According to DFT-r2SCAN, rhombohedral Al1 Cu2 Pd1 Sc4 (R-3m) has a unscreened plasma energy of free electrons of 3.96 eV, a least unscreened plasma energy over polarisations of 3.26 eV, a lowest plasmon of 13.10 eV, a plasmonic quality −ε1/ε2 at 633 nm of 0.12, a sunlight absorbed by an opaque piece of 43 % and a daylight through a 10 nm film of 37 %.

According to DFT-r2SCAN, cubic Al1 Sn1 Ta6 (Pm-3) has a unscreened plasma energy of free electrons of 4.14 eV, a lowest plasmon of 19.51 eV, a sunlight absorbed by an opaque piece of 41 %, a daylight through a 10 nm film of 17 % and a mean interband ε2 from 800 to 2500 nm of 33.

According to DFT-r2SCAN, orthorhombic Ag3 Pt7 (Amm2) has a unscreened plasma energy of free electrons of 3.96 eV, a least unscreened plasma energy over polarisations of 2.96 eV, a plasmonic quality −ε1/ε2 at 633 nm of 0.75, a sunlight absorbed by an opaque piece of 26 %, a daylight through a 10 nm film of 20 % and a width of hyperbolic range of 0.00 eV.

At the DFT-r2SCAN level, trigonal C1 N1 P2 V4 (P-3m1) shows a unscreened plasma energy of free electrons of 4.18 eV, a lowest plasmon of 21.85 eV, a sunlight absorbed by an opaque piece of 41 %, a daylight through a 10 nm film of 21 %, a width of hyperbolic range of 0.00 eV and a mean interband ε2 from 800 to 2500 nm of 43.

According to DFT-r2SCAN, FeRhIr (I4mm) has a unscreened plasma energy of free electrons of 4.71 eV, a plasmonic quality −ε1/ε2 at 633 nm of 0.53, a sunlight absorbed by an opaque piece of 25 %, a daylight through a 10 nm film of 10 % and a mean interband ε2 from 800 to 2500 nm of 93.

According to DFT-r2SCAN, Hf4MoPd (P4/mmm) has a unscreened plasma energy of free electrons of 4.42 eV, a least unscreened plasma energy over polarisations of 3.54 eV, a lowest plasmon of 12.82 eV, a plasmonic quality −ε1/ε2 at 633 nm of 0.01, a sunlight absorbed by an opaque piece of 40 % and a daylight through a 10 nm film of 24 %.

According to DFT-r2SCAN, tetragonal Fr4 O10 Pa3 (I4/mmm) has a unscreened plasma energy of free electrons of 1.33 eV, a least unscreened plasma energy over polarisations of 0.97 eV, a lowest plasmon of 0.83 eV, a width of clear window above plasmon of 3.15 eV, a sunlight absorbed by an opaque piece of 86 % and a daylight through a 10 nm film of 94 %.

According to r²SCAN+rVV10, Ba7Bi3O2 (I4/mmm) has a unscreened plasma energy of free electrons of 1.83 eV, a least unscreened plasma energy over polarisations of 1.21 eV, a lowest plasmon of 7.62 eV, a sunlight absorbed by an opaque piece of 70 %, a daylight through a 10 nm film of 46 % and a width of hyperbolic range of 0.00 eV.

At the DFT-r2SCAN level, MgPtAl3 (Pnma) shows a unscreened plasma energy of free electrons of 4.33 eV, a least unscreened plasma energy over polarisations of 3.27 eV, a lowest plasmon of 16.40 eV, a plasmonic quality −ε1/ε2 at 633 nm of 0.31, a sunlight absorbed by an opaque piece of 31 % and a daylight through a 10 nm film of 16 %.

According to DFT-r2SCAN, tetragonal Ca1 La2 Pd4 Sb3 (P-4m2) has a unscreened plasma energy of free electrons of 2.57 eV, a least unscreened plasma energy over polarisations of 2.24 eV, a lowest plasmon of 12.59 eV, a sunlight absorbed by an opaque piece of 52 %, a daylight through a 10 nm film of 29 % and a width of hyperbolic range of 0.00 eV.

At the DFT-r2SCAN level, orthorhombic Cu1 Sn1 Ti1 Zn1 (Pmmm) shows a unscreened plasma energy of free electrons of 4.43 eV, a least unscreened plasma energy over polarisations of 4.05 eV, a lowest plasmon of 15.04 eV, a sunlight absorbed by an opaque piece of 50 %, a daylight through a 10 nm film of 25 % and a width of hyperbolic range of 0.00 eV.

According to DFT-r2SCAN, rhombohedral Pt3 Rh1 Sb8 (R-3) has a unscreened plasma energy of free electrons of 3.18 eV, a least unscreened plasma energy over polarisations of 3.11 eV, a lowest plasmon of 17.23 eV, a sunlight absorbed by an opaque piece of 47 %, a daylight through a 10 nm film of 13 % and a width of hyperbolic range of 0.00 eV.